Si$_3$C$_2$Ge (Pmm2, #25), neutral silicon vacancy (site 3 of 4), 24-atom supercell, referenced to the pure elements by GGA-PBE → formation energy 0.25 eV
CoAuSi$_2$ (Pmn2$_1$, #31), neutral silicon-on-gold antisite, 32-atom supercell, referenced to the pure elements by r²SCAN → formation energy 0.69 eV
SnSi$_5$Ge$_6$ (Pm, #6), neutral germanium-on-silicon antisite (site 4 of 5), 24-atom supercell, referenced to the pure elements by MACE-MPA-0 (machine-learned potential) → formation energy -0.04 eV
WMo$_3$S$_2$Se$_6$ (P3m1, #156), neutral selenium vacancy (site 4 of 6), 36-atom supercell, referenced to the pure elements by LDA (remark: doubtful: it includes the strain energy of another functional's geometry) → formation energy 3.04 eV